{"compound": "HfTi2N4", "space_group": "Cmcm", "system": "temperature: 1600", "method": "PET-MAD corrected by r²SCAN", "difference between the largest and the smallest expansion along the cell's axes, from 300 K to 1600 K, in dynamics under a potential corrected by DFT [10⁻⁶/K]": 3.3}